Calculated properties

formula & space group & system & method & remark & substitution energy [eV] \\
\hline
Rh5PtAl6 & C2/m & Cd at the Al position (Cd_{Al}) (next to 6 Al, 2 Pt and 6 Rh), sublattice concentration 1/18 & optB88-vdW & doubtful: it includes the strain energy of another functional's geometry & 2.03 \\
Pd2Ni2GeSi & P4mm & Fe at the Ni position (Fe_{Ni}), sublattice concentration 1/8 & r2SCAN+rVV10 & - & 1.32 \\
Se2S & P21 & Sb substituting for Se (site 2 of 2), 1 in 24 & rVV10 & - & 0.30 \\
3R-MoS2 & R3m & Sb substituting for S (site 2 of 2), 1 in 32 & rVV10 & - & 2.41 \\